Simulation summary

monoclinic Co<sub>2</sub>Pt<sub>5</sub>Ni<sub>3</sub> (C2/m), +1.6% biaxial strain in the (001) plane, other dimensions held
functional: r2SCAN
electronic density of states near the Fermi level (within about 0.2 eV): 0.867 states/eV per atom
spin polarization around the Fermi energy: -62.73 %
highest spin magnetic moment among all atomic sites: 2.196 Bohr magnetons

rhombohedral ZnInF<sub>6</sub> (R-3), +1.2% uniaxial strain along [0001]
functional: r2SCAN
electronic density of states near the Fermi level (within about 0.2 eV): 0.977 states/eV per atom
energy difference ΔE with respect to the unstrained lattice: 0.521 meV atom⁻¹
uniaxial stress σ (positive in tension): 0.570 GPa

rhombohedral Pd<sub>3</sub>Au<sub>2</sub>AgIn<sub>2</sub> (R3m)
functional: optPBE-vdW
electronic density of states near the Fermi level (within about 0.2 eV): 0.355 states/eV per atom

tetragonal K<sub>2</sub>VCl<sub>5</sub>Br (I4mm), on the lattice of Tl2VCl5Br
functional: vdW-DF2
electronic density of states near the Fermi level (within about 0.2 eV): 0.672 states/eV per atom
spin polarization around the Fermi energy: 100 %
highest spin magnetic moment among all atomic sites: 1.050 Bohr magnetons